Calculated properties

When Ti2NbAl3 [Cmmm] is calculated with DFT-HSE06, the calculated band gap is 0.00 eV.